crystal  symmetry  case  method  remark  result  experimental value
Hg4P6N12O  I-43m  -  PBEsol  -  atomic volume 13.0 Å³ per atom  -
Ba4AlInSn2Bi2  Pm  -  PBEsol  -  theoretical density 6.124 g/cm³; mean NN distance 3.118 Å; cell length a 8.388 Å; lattice parameter b 4.940 Å; length of lattice vector c 8.827 Å; β (conventional cell) 93.42 degrees  -
EuAuP  I-4m2  -  r2SCAN  -  speed of sound (shear waves, polycrystal) 1.931 km/s; Debye temperature from elastic wave velocities 228.5 K  -
CdCoO2  P4/mmm  -  r2SCAN  -  cell length a 3.158 Å; length of lattice vector c 4.655 Å; theoretical density 7.275 g/cm³; mean NN distance 2.233 Å  -
MgSc2Te4  Ama2  -  HSE06  -  calculated bandgap energy 2.25 eV  -
SnS  P21/m  +1% biaxial strain in the (001) plane  r²SCAN+rVV10  -  hole effective mass (harmonic mean over directions) 0.179 m_e; strain energy 1.125 meV per atom; mean in-plane stress (negative in compression) 0.767 GPa  unstrained SnS (orthorhombic, Pnma): hole mass = 0.95 m_e (density-of-states)
GdYP2  R-3m  +1.2% biaxial strain in the (0001) plane  PBEsol  -  strain along the (0001) plane normal -0.958 %  -
C8H5ClN4  P-1  -0.5% biaxial strain in the (001) plane  HSE06+D3(BJ)  -  calculated direct band gap 3.952 eV  -
BaSrLaFeO6  F-43m  -  HSE06  not the ground state  maximum local spin moment 2.910 μB  -
C12H4F4Cl2O2  P-1  at 4 GPa  r²SCAN+D3(BJ)  -  longest C–X distance (X = first-shell neighbor) 1.383 Å; ΔV/V_0 -16.94 %  -
CaRuNi3O8  R-3m  on the lattice of BaRuNi3O8  SOGGA11  -  calculated bandgap energy 0.00 eV  -
LaCo12  I4/mmm  -  PBEsol  -  atomic volume 12.0 Å³ per atom  -